Computed values

HSE06 predicts that BaPt$_2$Cu$_2$Au (space group No. 66) has a calculated energy band gap of 0.0 eV.